CaCu5 (space group P6/mmm) / r2SCAN / fraction of incident solar radiation absorbed by a flat surface: 27 % / localized surface plasmon resonance quality factor −ε1/ε2 at 555 nm: 0.92 / optical reflectivity at a wavelength of 555 nm: 64 % / luminous transmittance in daylight (10 nm film): 37 % / difference in reflectivity between polarization directions at a wavelength of 555 nm: 15 points / ωp,mid/ωp,max (principal values): 0.68
AcSbTe (space group I4/mmm) / r2SCAN / fraction of incident solar radiation absorbed by a flat surface: 53 % / luminous transmittance in daylight (200 nm film): 5 % / ωp,mid/ωp,max (principal values): 1
HgCd2 (space group I4/mmm) / r2SCAN / fraction of incident solar radiation absorbed by a flat surface: 19 % / localized surface plasmon resonance quality factor −ε1/ε2 at 633 nm: 1.12 / optical reflectivity at a wavelength of 633 nm: 76 % / luminous transmittance in daylight (10 nm film): 15 % / difference in reflectivity between polarization directions at a wavelength of 633 nm: 14 points / ωp,mid/ωp,max (principal values): 1
Pd4ZnAl3 (space group R3) / r2SCAN / fraction of incident solar radiation absorbed by a flat surface: 37 % / localized surface plasmon resonance quality factor −ε1/ε2 at 633 nm: 0.32 / optical reflectivity at a wavelength of 633 nm: 57 % / luminous transmittance in daylight (10 nm film): 35 % / difference in reflectivity between polarization directions at a wavelength of 633 nm: 1 points
Rh4As (space group Cmmm) / r2SCAN / fraction of incident solar radiation absorbed by a flat surface: 33 % / localized surface plasmon resonance quality factor −ε1/ε2 at 800 nm: 0.23 / optical reflectivity at a wavelength of 800 nm: 63 % / luminous transmittance in daylight (10 nm film): 16 %
Ta2VSiC (space group Cmcm) / r2SCAN / fraction of incident solar radiation absorbed by a flat surface: 44 % / localized surface plasmon resonance quality factor −ε1/ε2 at 450 nm: 0.00 / optical reflectivity at a wavelength of 450 nm: 48 % / difference in reflectivity between polarization directions at a wavelength of 450 nm: 2 points
C14 Laves phase Na2Ba (space group P63/mmc) / r2SCAN / fraction of incident solar radiation absorbed by a flat surface: 27 % / localized surface plasmon resonance quality factor −ε1/ε2 at 633 nm: 1.98 / optical reflectivity at a wavelength of 633 nm: 76 % / daylight transmission through a film of thickness 10 nm: 64 %
jacutingaite-type HgPd2Se3 / r²SCAN+rVV10 / fraction of incident solar radiation absorbed by a flat surface: 43 % / localized surface plasmon resonance quality factor −ε1/ε2 at 633 nm: 0.00 / optical reflectivity at a wavelength of 633 nm: 57 % / luminous transmittance in daylight (10 nm film): 19 % / difference in reflectivity between polarization directions at a wavelength of 633 nm: 2 points / average interband ε2 from 800 to 2500 nm: 31.3
Mn5Si3-type pentamolybdenum trisilicide / r2SCAN / fraction of incident solar radiation absorbed by a flat surface: 40 % / localized surface plasmon resonance quality factor −ε1/ε2 at 633 nm: 0.00 / optical reflectivity at a wavelength of 633 nm: 52 % / difference in reflectivity between polarization directions at a wavelength of 633 nm: 1 points / ωp,mid/ωp,max (principal values): 0.70
SrRhGe3 (space group I4mm) / r2SCAN / fraction of incident solar radiation absorbed by a flat surface: 38 % / localized surface plasmon resonance quality factor −ε1/ε2 at 532 nm: 0.00 / optical reflectivity at a wavelength of 532 nm: 43 % / luminous transmittance in daylight (10 nm film): 39 % / difference in reflectivity between polarization directions at a wavelength of 532 nm: 3 points
YPdGa (space group Pnma) / r2SCAN / fraction of incident solar radiation absorbed by a flat surface: 40 % / localized surface plasmon resonance quality factor −ε1/ε2 at 633 nm: 0.49 / optical reflectivity at a wavelength of 633 nm: 61 % / daylight transmission through a film of thickness 10 nm: 37 %
BaMg2In2 (space group I4/mmm) / r2SCAN / fraction of incident solar radiation absorbed by a flat surface: 43 % / localized surface plasmon resonance quality factor −ε1/ε2 at 633 nm: 0.34 / optical reflectivity at a wavelength of 633 nm: 61 % / luminous transmittance in daylight (10 nm film): 30 % / difference in reflectivity between polarization directions at a wavelength of 633 nm: 3 points
RhO2 (rhodium dioxide) (space group Pa-3) / r2SCAN / fraction of incident solar radiation absorbed by a flat surface: 62 % / luminous transmittance in daylight (200 nm film): 1 %
LuNiSi (space group Pnma) / r2SCAN / fraction of incident solar radiation absorbed by a flat surface: 49 % / localized surface plasmon resonance quality factor −ε1/ε2 at 633 nm: 0.00 / optical reflectivity at a wavelength of 633 nm: 50 % / luminous transmittance in daylight (10 nm film): 29 %
Pd2InTe (space group Fm-3m) / r²SCAN+rVV10 / fraction of incident solar radiation absorbed by a flat surface: 44 % / localized surface plasmon resonance quality factor −ε1/ε2 at 532 nm: 0.00 / optical reflectivity at a wavelength of 532 nm: 50 % / luminous transmittance in daylight (10 nm film): 26 %
BaPt6B4 (space group P-3m1) / r2SCAN / fraction of incident solar radiation absorbed by a flat surface: 50 % / localized surface plasmon resonance quality factor −ε1/ε2 at 633 nm: 0.00 / optical reflectivity at a wavelength of 633 nm: 49 % / luminous transmittance in daylight (10 nm film): 32 %
AgPTe2 (space group R-3m) / r2SCAN / fraction of incident solar radiation absorbed by a flat surface: 28 % / localized surface plasmon resonance quality factor −ε1/ε2 at 633 nm: 0.35 / optical reflectivity at a wavelength of 633 nm: 77 % / luminous transmittance in daylight (10 nm film): 6 % / difference in reflectivity between polarization directions at a wavelength of 633 nm: 4 points / average interband ε2 from 800 to 2500 nm: 41.4
Au5Cd (space group R32) / r2SCAN / fraction of incident solar radiation absorbed by a flat surface: 18 % / localized surface plasmon resonance quality factor −ε1/ε2 at 633 nm: 3.94 / optical reflectivity at a wavelength of 633 nm: 89 % / luminous transmittance in daylight (10 nm film): 51 % / difference in reflectivity between polarization directions at a wavelength of 633 nm: 0 points / ωp,mid/ωp,max (principal values): 0.96